Computed values

With DFT-HSE06, we obtain for a neutral Al interstitial in Nb4AlC2As [P-6m2] (32-atom cell) a density of states within about 0.4 eV of the Fermi level of 0.312 states/eV per atom.
Calculations on La3Fe2B2N3(100) surface [I4/mmm] (3.6 Å slab) with r2SCAN+rVV10 yield a work function of 2.61 eV.
With PET-OMAD-S (machine-learned potential), we obtain for the (10-10) surface of Sc2Au4ZnGa [R-3m] (5.3 Å film) a surface energy of 1.00 J/m².
Calculations on Se(Al) in Rh2O3(II)-type Al2O3 (on 1 of 16 sublattice sites) with DFT-r2SCAN yield a calculated gap between filled and empty levels of 1.272 eV.
Calculations on Nb12Al5SiC6 [P-62m] with vdW-DF-C09 (remark: doubtful: it includes the strain energy of another functional's geometry) yield a formation energy of -0.59 eV per atom.
Calculations on In(Zn) (next to 4 Se) in HgZn3Se2Te2 [P3m1] (on 1 of 12 sublattice sites) with DFT-HSE06 (remark: doubtful: it includes the strain energy of another functional's geometry) yield a substitution energy of 1.16 eV.
With DFT-HSE06, we obtain for a (010) film of Au3In5Sn (about 14 Å thick ({110} on the underlying cubic axes), with Sb for the outermost In) a work function of 4.31 eV.
Calculations on neutral H(i) in YPd6Al [P4/mmm] (supercell size: 32 atoms) with DFT-HSE06 yield a density of states within about 0.4 eV of the Fermi level of 0.383 states/eV per atom.
Calculations on Ge(Si) (site 1 of 2) in CaLaAgSi3 [Fmmm] (on 1 of 12 sublattice sites) with DFT-PBEsol yield a substitution energy of 0.02 eV.
Calculations on YbH2O2Cl(010) surface [P2_1/m] (7.0 Å slab) with SOGGA (remark: doubtful: it includes the strain energy of another functional's geometry) yield a surface energy of 0.58 J/m².
With MS-PBEl, we obtain for VAu3 [P63/mmc] (remark: not the ground state) a net magnetic moment of 0.71 μB per atom.
With MACE-MPA-0 (machine-learned potential), we obtain for neutral V(N) (site 3 of 6) in TaW3Mo2N6 [P3m1] (48-atom cell, μi = μi(pure element)) a formation energy of 1.09 eV.
With DFT-HSE06, we obtain for neutral V(S) (site 6 of 8) in a sheet of SnTiNb2S8 (36-atom cell, μi = μi(pure element)) (remark: doubtful: it includes the strain energy of another functional's geometry) a formation energy of 0.39 eV.
Calculations on In substituting for Bi in Ni5GaBi [P4/mmm] (1 in 4) with DFT-PBEsol yield a density of states within about 0.4 eV of the Fermi level of 0.882 states/eV per atom.
With DFT-PBEsol, we obtain for Mn2Co4PdPtNi8 [I-42m] a net magnetic moment of 1.09 μB per atom.
With DFT-r2SCAN, we obtain for neutral Ni(Fe) in Sr2FeNiO6 [Fm-3m] (supercell size: 40 atoms) a mean outward shift of the defect site's first shell of neighbours of 0.020 Å and a largest shift of a host atom of 0.022 Å.